Computed values

With r2SCAN meta-GGA, we obtain for Ag_Ti (site 3 of 3) in Ta4Ti3C7 (R3m) (16.7% Ag) (remark: doubtful: a label or description may not fit the structure that was computed) a mean dopant-site bond length (CN = 6) of 2.455 Å. Calculations on v_Se⁰ (site 5 of 9) in Ta2Sn3SSe9 (P1) (30-atom cell, from the pure elements) with r²SCAN+D3(BJ) yield a formation energy E_f of 1.7 eV. Calculations on Re_Mo in VMoSb4 (Cm) (1 in 6) with MACE-MPA-0 (machine-learned potential) yield a ΔE_sub of 0.8 eV. With r2SCAN meta-GGA, we obtain for Mn2Fe3 (C2/m) (remark: doubtful: the cells may be in different spin or electronic states, so their differences needn't come from the stated change) a magnetic moment of 1.5 μ_B/atom. With r2SCAN meta-GGA, we obtain for Mg2AgAuO4 (Cmmm) an electronic DOS in a window of about ±0.4 eV centered on the Fermi energy of 0.292 states/eV per atom, a Hill-averaged shear modulus GH of 57.54 GPa, a modulus of elasticity (Hill average) of 152.4 GPa, a Poisson's ratio (Hill) of 0.325, a longitudinal wave velocity of the polycrystalline aggregate of 5.496 km/s and a polycrystalline transverse sound velocity of 2.801 km/s. Calculations on the (100) PbSn2Te3 surface (Immm) (11.2 Å film) with HSEsol+SOC (remark: doubtful) yield a calculated energy gap of 0.0 eV. With DFT-LDA, we obtain for Pb_In in MgRh3In2 (P4/mmm) (1 in 8) (remark: doubtful: the average over energy may be far from the value at the Fermi level itself, and can even change the other way) an electronic DOS in a window of about ±0.4 eV centered on the Fermi energy of 0.319 states/eV per atom. With DFT (PBEsol), we obtain for KHg4Bi3 (P4/mmm) an a-axis length of 5.660 Å, a c of 7.845 Å, a calculated density of 9.702 g cm⁻³, a mean nearest-neighbour (NN) spacing of 3.100 Å and a mean bond length at the Bi site for 5-fold coordination of 3.056 Å. Calculations on the (001) ordered KTe0.5Se1.5 surface (P21/c) (18.8 Å film) with DFT (PBEsol) yield an electron affinity χ of 3.6 eV. With DFT (PBEsol), we obtain for the (001) ScNiGa2 surface (Cmcm) (12.8 Å film) a workfunction of 4.3 eV. Calculations on the (110) Sc2Au3Ag surface (P4mm) (12.4 Å film) with DFT (PBEsol) yield an electronic DOS in a window of about ±0.2 eV centered on the Fermi energy of 0.549 states/eV per atom. With HSEsol, we obtain for Ni_Ag in alpha′-Ag3In (Pm-3m) (4.17% Ni) (remark: doubtful) an electronic DOS in a window of about ±0.4 eV centered on the Fermi energy of 0.275 states/eV per atom.